Simulation summary

amorphous Ga-Zn-O with Ga:Zn = 1:5, 11 O atoms (those within 4 Å of the defect) at interstitial H (charge -1; as H on metal; nearest metals Zn at 1.6 Å, Zn at 1.7 Å, Zn at 2.8 Å, Zn at 3.1 Å and Zn at 3.2 Å) by r²SCAN (remark: not checked against measurements; a learned potential made the glass; usually not the lowest form at this charge; includes a lasting rearrangement of the glass; without the cell's charged background, about 0.2 eV higher per unit of positive charge) → mean initial-state O 1s binding-energy shift (relative to the same atoms without the defect) 0.01 eV